- Ba2ZrTiO6 in P4/mmm, -3% biaxial strain in the (001) plane: DFT-PBE (remark: doubtful) E_strain 28.54 meV/atom
- ordered InP0.5As0.5 in No. 156: PET-OMAD-S+D3(BJ) (machine-learned potential) B_0 64 GPa
- Ag6InSn in No. 123, -1% biaxial strain in the (100) plane: DFT-PBE electronic DOS in a window of about ±0.2 eV centered on the Fermi energy 0.287 states/eV per atom, E_strain 0.395 meV/atom, mean in-plane stress σ_∥ (positive = tensile) -0.548 GPa
- Hf5C2N3 in No. 166: SCAN electronic DOS in a window of about ±0.2 eV centered on the Fermi energy 0.207 states/eV per atom
- ordered Ge0.25Si0.75 in No. 31: DFT-PBE (remark: doubtful) electron effective mass m* 0.28 m_e
- ordered Sn0.5Ge0.25Si0.25O2 in No. 6, +0.75% biaxial strain in the (001) plane: DFT-PBEsol directionally averaged hole effective mass (harmonic mean) 1.493 m_e, E_strain 0.975 meV/atom, mean in-plane stress σ_∥ (positive = tensile) 2.266 GPa
- ordered Mg0.75Zn0.25O in No. 47, +3.38% shear strain between [001] and [100]: rigid-ion Morse (force field) E_strain 3.227 meV/atom, shear stress τ 3.265 GPa
- wurtzite MgO in P63mc: DFT-PBEsol heat of formation -2.65 eV per atom; vs observed: MgO (periclase, Fm-3m): formation enthalpy = -143.84 kcal/mol
- Mn2NCl in No. 156, -1.2% biaxial strain in the (0001) plane: DFT (LDA) electronic DOS in a window of about ±0.2 eV centered on the Fermi energy 0.649 states/eV per atom, avg. Fermi velocity v_F 1.920 10⁵ m/s, spin polarisation near the Fermi level 33.96 %, maximum local spin moment 3.452 Bohr magnetons
- rutile TiO2, -0.5% biaxial strain in the (001) plane: MACE-MPA-0 (machine-learned potential) minimum optical phonon frequency ω_min at the Γ point (imaginary modes negative) -106.0 cm⁻¹
- Ga3P2Sb in No. 156, on the lattice of In3P2Sb: DFT-PBEsol B_0 19 GPa
- HfSi5N8 in No. 82: DFT-PBEsol (remark: doubtful) directionally averaged hole effective mass (harmonic mean) 1.957 m_e